1. Zn3FeInO6 (R3m): r2SCAN+U shifted to the HSE06 gap direct absorption onset at α = 1 μm⁻¹ 3.12 eV, calculated absorption onset energy minus bandgap 0.06 eV, direct absorption onset at α = 10 μm⁻¹ 3.66 eV, absorption coefficient at 589 nm from direct transitions 0.00 per μm, limiting efficiency of a 0.5-micrometre-thick solar cell based on the direct absorption spectrum 3.2 %
2. NaCa2ReN4 (sodium calcium rhenium nitride) (Pmn2_1): r2SCAN shifted to the HSE06 gap direct absorption onset at α = 1 μm⁻¹ 3.94 eV, calculated absorption onset energy minus bandgap 0.09 eV, direct absorption onset at α = 10 μm⁻¹ 3.99 eV, absorption coefficient at 589 nm from direct transitions 0.00 per μm, limiting efficiency of a 0.5-micrometre-thick solar cell based on the direct absorption spectrum 0.1 %
3. C13H8ClF2NO (P-1): r2SCAN+rVV10 shifted to the HSE06 gap direct absorption onset at α = 1 μm⁻¹ 3.95 eV, calculated absorption onset energy minus bandgap 0.15 eV, direct absorption onset at α = 10 μm⁻¹ 4.16 eV, absorption coefficient at 589 nm from direct transitions 0.00 per μm, limiting efficiency of a 0.5-micrometre-thick solar cell based on the direct absorption spectrum 0.1 %
4. Li4CuI5 (lithium copper iodide) (R3m): r2SCAN+rVV10 shifted to the HSE06 gap direct absorption onset at α = 1 μm⁻¹ 3.50 eV, calculated absorption onset energy minus bandgap 0.01 eV, direct absorption onset at α = 10 μm⁻¹ 5.08 eV, absorption coefficient at 589 nm from direct transitions 0.00 per μm, limiting efficiency of a 0.5-micrometre-thick solar cell based on the direct absorption spectrum 1.2 %
5. Tl2Co3Cl8 (thallium cobalt chloride) (C2/m): r2SCAN+U+rVV10 shifted to the HSE06 gap direct absorption onset at α = 1 μm⁻¹ 3.83 eV, calculated absorption onset energy minus bandgap 0.10 eV, direct absorption onset at α = 10 μm⁻¹ 4.80 eV, absorption coefficient at 589 nm from direct transitions 0.00 per μm, limiting efficiency of a 0.5-micrometre-thick solar cell based on the direct absorption spectrum 0.3 %
6. CaMnCl4 (calcium manganese chloride) (P2/m): r2SCAN+U+rVV10 shifted to the HSE06 gap direct absorption onset at α = 1 μm⁻¹ 5.66 eV, calculated absorption onset energy minus bandgap 0.52 eV, direct absorption onset at α = 10 μm⁻¹ 6.66 eV, absorption coefficient at 589 nm from direct transitions 0.00 per μm, limiting efficiency of a 0.5-micrometre-thick solar cell based on the direct absorption spectrum 0.0 %
7. PbAc2S4 (lead actinium sulfide) (I-42d): r2SCAN+rVV10 shifted to the HSE06 gap direct absorption onset at α = 1 μm⁻¹ 3.20 eV, calculated absorption onset energy minus bandgap 0.27 eV, direct absorption onset at α = 10 μm⁻¹ 3.72 eV, absorption coefficient at 589 nm from direct transitions 0.00 per μm, limiting efficiency of a 0.5-micrometre-thick solar cell based on the direct absorption spectrum 2.4 %
8. K2LiCaBr5 (potassium lithium calcium bromide) (Cmc2_1): r2SCAN+rVV10 shifted to the HSE06 gap direct absorption onset at α = 1 μm⁻¹ 5.82 eV, calculated absorption onset energy minus bandgap 0.15 eV, direct absorption onset at α = 10 μm⁻¹ 6.63 eV, absorption coefficient at 589 nm from direct transitions 0.00 per μm, limiting efficiency of a 0.5-micrometre-thick solar cell based on the direct absorption spectrum 0.0 %
9. KTlZnCl6 (P312): r2SCAN+rVV10 shifted to the HSE06 gap direct absorption onset at α = 1 μm⁻¹ 3.78 eV, calculated absorption onset energy minus bandgap 0.14 eV, direct absorption onset at α = 10 μm⁻¹ 4.14 eV, absorption coefficient at 589 nm from direct transitions 0.00 per μm, limiting efficiency of a 0.5-micrometre-thick solar cell based on the direct absorption spectrum 0.4 %
10. InAlTeO6 (P-31c): r2SCAN shifted to the HSE06 gap direct absorption onset at α = 1 μm⁻¹ 4.19 eV, calculated absorption onset energy minus bandgap 0.25 eV, direct absorption onset at α = 10 μm⁻¹ 5.77 eV, absorption coefficient at 589 nm from direct transitions 0.00 per μm, limiting efficiency of a 0.5-micrometre-thick solar cell based on the direct absorption spectrum 0.0 %
11. RbSrI2Cl (P4/mmm): r2SCAN+rVV10 shifted to the HSE06 gap direct absorption onset at α = 1 μm⁻¹ 4.91 eV, calculated absorption onset energy minus bandgap 0.33 eV, direct absorption onset at α = 10 μm⁻¹ 5.54 eV, absorption coefficient at 589 nm from direct transitions 0.00 per μm, limiting efficiency of a 0.5-micrometre-thick solar cell based on the direct absorption spectrum 0.0 %
12. rutile-type MgH2: r2SCAN shifted to the HSE06 gap direct absorption onset at α = 1 μm⁻¹ 5.78 eV, calculated absorption onset energy minus bandgap 0.94 eV, direct absorption onset at α = 10 μm⁻¹ 5.96 eV, absorption coefficient at 589 nm from direct transitions 0.00 per μm, limiting efficiency of a 0.5-micrometre-thick solar cell based on the direct absorption spectrum 0.0 %
13. Cs2VF6 (cesium vanadium fluoride) (Cmcm): r2SCAN+U shifted to the HSE06 gap direct absorption onset at α = 1 μm⁻¹ 6.13 eV, calculated absorption onset energy minus bandgap 2.72 eV, direct absorption onset at α = 10 μm⁻¹ 6.52 eV, absorption coefficient at 589 nm from direct transitions 0.00 per μm, limiting efficiency of a 0.5-micrometre-thick solar cell based on the direct absorption spectrum 0.3 %
14. C14H8MnN8 (C2/c): r2SCAN+rVV10 shifted to the HSE06 gap direct absorption onset at α = 1 μm⁻¹ 4.58 eV, calculated absorption onset energy minus bandgap 1.40 eV, direct absorption onset at α = 10 μm⁻¹ 4.98 eV, absorption coefficient at 589 nm from direct transitions 0.00 per μm, limiting efficiency of a 0.5-micrometre-thick solar cell based on the direct absorption spectrum 0.3 %
15. RbCaAlS3 (Cmcm): r2SCAN+rVV10 shifted to the HSE06 gap direct absorption onset at α = 1 μm⁻¹ 4.22 eV, calculated absorption onset energy minus bandgap 0.60 eV, direct absorption onset at α = 10 μm⁻¹ 5.13 eV, absorption coefficient at 589 nm from direct transitions 0.00 per μm, limiting efficiency of a 0.5-micrometre-thick solar cell based on the direct absorption spectrum 0.2 %
16. GdDyS2Br2 (Pmm2): r2SCAN+rVV10 shifted to the HSE06 gap (remark: 4f levels left out) direct absorption onset at α = 1 μm⁻¹ 3.91 eV, calculated absorption onset energy minus bandgap 0.14 eV, direct absorption onset at α = 10 μm⁻¹ 4.20 eV, absorption coefficient at 589 nm from direct transitions 0.00 per μm, limiting efficiency of a 0.5-micrometre-thick solar cell based on the direct absorption spectrum 0.1 %